## a-InGaZnO4 obtained at a quenching rate of 270 K ps⁻¹, In atom (neighbours O at 2.06, 2.12, 2.15 and 2.16 Å; nearest metal Zn at 2.82 Å; 2.1 Å from the defect) at an O vacancy with one H 3.0 Å away (charge 0; as H on metal; the missing O was bonded to 1 In, 1 Ga and 1 Zn; the metals nearest to the vacant site are Zn at 1.7 Å, In at 2.1 Å, Ga at 2.5 Å, Zn at 3.2 Å and Zn at 3.5 Å)
HSE06 on r2SCAN geometries results
remark: not checked against measurements; a learned potential made the glass; this method's Ga and In couplings were 30 to 70% too small in two measured radicals; the isotropic part lacks core polarization; this form is never the stable one in HSE06
isotropic ¹¹⁵In hyperfine coupling: 1191 MHz
principal ¹¹⁵In hyperfine value (smallest in size): 1120 MHz
principal ¹¹⁵In hyperfine value (middle in size): 1132 MHz
principal ¹¹⁵In hyperfine value (largest in size): 1321 MHz

## cubic BAs (F-43m), interstitial Co, charge +1, 2 unpaired electrons
r2SCAN + T-matrix results
remark: not checked against measurements; leaves out scattering by the defect's spin or reorientation
lowest resonant phonon-scattering frequency (sharp or broad, from the scattering phase shifts): 4.4 THz